Simulation summary

Calculations on the removal of one surface atom as H2O(g) on hydroxylated MgO(111), with 13.1 bridging OH per nm², after adsorbing 6.6 HCl per nm² (0.92 nm² cell) with HSE06//r²SCAN+rVV10 (remark: not checked against measurements; a rebuilt layer, which a real surface needn't reach; an upper bound) yield a lowest removal energy found among the sites, with any ligands supplied by the surface of 1.30 eV.
With ωB97M-V//ωB97X-D3(BJ), we obtain for the gas-phase dissociative electron attachment e⁻ + Zr(OMe)4(PH3) → Zr(OMe)3(PH3)⁻ (as loosely held pieces) + OCH3 (remark: not checked against measurements) a 0 K thermochemical threshold energy of 4.48 eV.